Computed values

| Formula | Symmetry | System | Theory | Lowest zone-centre optic mode frequency (negative when imaginary) [cm-1] |
|---|---|---|---|---|
| diamond (carbon) | - | +3% biaxial strain in (001), no Poisson relaxation | AIREBO (force field) | 1453 |
| ThBi<sub>2</sub> | P4/nmm, tetragonal | - | r2SCAN | 40.87 |
| SrAu<sub>2</sub> | P6/mmm, hexagonal | -1% (0001) biaxial strain | PET-OMAD-S (machine-learned potential) | 58.48 |
| α′-Ag<sub>3</sub>In | Pm-3m, cubic | pressure: 15 GPa | CHGNet 0.3.0 (machine-learned potential) | 107.1 |